| Formula | Case | Method | Remark | Result |
|---|---|---|---|---|
| amorphous-phase Si₄O₅N₂ | one Cl2 molecule, at the bottleneck of one simulation cell, within a ring of 8 Si, 3 N and 5 O, centered 2.13 Å from the nearest atom of the unperturbed glass, shortest contact Cl···O 2.57 Å | r2SCAN on r2SCAN+rVV10 geometries | not checked against measurements; a learned potential made the glass; for the intact gas, which may also react with the glass | permeation activation energy E_P (maximum along the most favorable pathway through the glass, measured from the free gas) 4.82 eV; bottleneck energy of the easiest diffusion path through the glass, relative to the most stable site 4.26 eV |
| Si₂₇C₁₈O₄₅H₅₄ model of porous organosilicate glass (SiCOH) with two methyls for every three silicon atoms | one NH3 molecule, closest guest–host pair H···H at 2.35 Å, in one cell's bottleneck centred 1.95 Å from the nearest atom of the glass without the guest | r2SCAN on r2SCAN+rVV10 geometries | not checked against measurements; the glass is a bond-switching model; what the saddle joins is unconfirmed; one of the path's saddles is unconfirmed, so the barrier may be too low; a lower path may be missing | permeation activation energy E_P (maximum along the most favorable pathway through the glass, measured from the free gas) -0.05 eV; bottleneck energy of the easiest diffusion path through the glass, relative to the most stable site 0.17 eV |
| amorphous SiO2 | one CO2 molecule, at one cell's bottleneck, in a ring of 9 Si and 9 O atoms, centred 2.19 Å from the nearest atom of the undisturbed glass, closest contact C to O 2.53 Å | rev-vdW-DF2 on r2SCAN+rVV10 geometries | not checked against measurements; a learned potential made the glass | permeation activation energy E_P (maximum along the most favorable pathway through the glass, measured from the free gas) 0.91 eV; bottleneck energy of the easiest diffusion path through the glass, relative to the most stable site 1.39 eV |
| SiN:H (amorphous, H content 20 at.%, model Si₄₄N₆₂H₂₆) | one NH3 molecule, bottleneck of the migration path in one cell (ring of 9 Si, 9 N), centred 1.7 Å from the nearest unperturbed host atom, with a shortest contact of 1.66 Å between N and H | r2SCAN+rVV10 | not checked against measurements; the glass is a bond-switching model; for the intact gas, which may also react with the glass | permeation activation energy E_P (maximum along the most favorable pathway through the glass, measured from the free gas) 0.94 eV; bottleneck energy of the easiest diffusion path through the glass, relative to the most stable site 1.71 eV; ΔZPE (permeation barrier) 0.13 eV |
| phosphosilicate glass (PSG) with P:Si = 1:8 (Si₃₂P₄O₇₄ model) | one Ar atom, at the bottleneck of one simulation cell, within a ring of 11 Si, 1 P and 12 O, centered 2.11 Å from the nearest atom of the unperturbed glass, shortest contact Ar···O 2.59 Å | r2SCAN+rVV10 | not checked against measurements; the glass is a bond-switching model | permeation activation energy E_P (maximum along the most favorable pathway through the glass, measured from the free gas) 1.00 eV; bottleneck energy of the easiest diffusion path through the glass, relative to the most stable site 1.27 eV; ΔZPE (permeation barrier) 0.02 eV |
| amorphous silicon oxycarbide with 9% C and no H (modelled as Si42C10O64) | one Cl2 molecule | r2SCAN+rVV10 | not checked against measurements; the glass is a bond-switching model; for the intact gas, which may also react with the glass; may be too low, as a cell with no path isn't counted; in some cells the top is approximate, as no saddle converged | median of E_TS − E_gas for permeation over 4 cells (TS: highest point of the easiest path through the glass, gas: free-gas reference state) 0.79 eV; ZPE-corrected permeation barrier (highest point on the lowest-barrier path through the glass, relative to the free gas, median of 4 cells) 0.83 eV; median of E_TS − E_min for diffusion over 4 cells (TS: highest point of the easiest path through the glass, min: lowest-energy site) 1.42 eV; E_diff incl. ZPE (top of easiest path through the glass vs. lowest site, median of 4 cells) 1.44 eV |
| organosilicate glass (SiCOH) with CH3/Si = 1/3 (Si₃₀C₁₀O₅₅H₃₀ model) | one NH3 molecule, bottleneck of one cell, ring = 10 Si + 10 O, d(bottleneck center–nearest atom) = 0.9 Å in the unperturbed host, guest–host d_min = 2.10 Å for H···O | rev-vdW-DF2 on r2SCAN+rVV10 geometries | not checked against measurements; the glass is a bond-switching model; a lower path may be missing | permeation activation energy E_P (maximum along the most favorable pathway through the glass, measured from the free gas) 0.40 eV; bottleneck energy of the easiest diffusion path through the glass, relative to the most stable site 0.81 eV |
| hydrogenated a-SiC containing 42 atom % H (Si₄₀C₄₄H₆₀ supercell) | one HF molecule, at the critical doorway of a single cell, a ring made of 9 Si and 9 C, centred 1.58 Å from the nearest atom in the unperturbed glass structure, closest approach (H–H) of 1.51 Å | r2SCAN+rVV10 | not checked against measurements; the glass is a bond-switching model | permeation activation energy E_P (maximum along the most favorable pathway through the glass, measured from the free gas) 0.69 eV; bottleneck energy of the easiest diffusion path through the glass, relative to the most stable site 1.12 eV; ΔZPE (permeation barrier) 0.07 eV |
| B- and P-doped silica glass with B:P:Si = 3:2:14 (simulated as Si₂₈B₆P₄O₇₅) | one triplet O2 molecule, at one cell's bottleneck, in a ring of 4 Si, 1 B, 2 P and 7 O atoms, centred 1.82 Å from the nearest atom of the undisturbed glass, closest contact O to O 2.43 Å | r2SCAN+rVV10 | not checked against measurements; the glass is a bond-switching model; the search can miss sites where the gas takes an electron or reacts | permeation activation energy E_P (maximum along the most favorable pathway through the glass, measured from the free gas) 1.03 eV; bottleneck energy of the easiest diffusion path through the glass, relative to the most stable site 1.32 eV; ΔZPE (permeation barrier) 0.06 eV |
| amorphous SiBCN network in which 8% of the atoms are hydrogen (simulation cell Si₂₈B₂₄N₅₄C₈H₁₀) | one N2 molecule, at the bottleneck of one simulation cell, centered 1.69 Å from the nearest atom of the unperturbed glass, shortest guest–host contact N···H 1.77 Å | r2SCAN on r2SCAN+rVV10 geometries | not checked against measurements; the glass is a bond-switching model; for the intact gas, which may also react with the glass; what the saddle joins is unconfirmed; the top is approximate, as no saddle converged | permeation activation energy E_P (maximum along the most favorable pathway through the glass, measured from the free gas) 0.94 eV; bottleneck energy of the easiest diffusion path through the glass, relative to the most stable site 1.00 eV |
| amorphous C₉₆H₅₄ (a-C:H, [H] = 36 at.%) | one He atom, one simulation cell's bottleneck, ring of 23 C atoms, centered 1.66 Å from the closest atom of the pristine glass, closest contact He···H = 1.74 Å | PBE0-D3(BJ) on r2SCAN+rVV10 geometries | not checked against measurements; the glass is a bond-switching model | permeation activation energy E_P (maximum along the most favorable pathway through the glass, measured from the free gas) 0.45 eV; bottleneck energy of the easiest diffusion path through the glass, relative to the most stable site 0.45 eV |
| a-Si:H with 10 at.% H (H₁₂Si₁₀₈ model) | one H2O molecule, one cell's permeation bottleneck, inside a ring of 16 Si, center 1.42 Å from the nearest original glass atom position, tightest contact 1.39 Å from H to H | PBE0-D3(BJ) on r2SCAN+rVV10 geometries | not checked against measurements; a learned potential made the glass; for the intact gas, which may also react with the glass; one of the path's saddles is unconfirmed, so the barrier may be too low | permeation activation energy E_P (maximum along the most favorable pathway through the glass, measured from the free gas) 0.94 eV; bottleneck energy of the easiest diffusion path through the glass, relative to the most stable site 1.20 eV |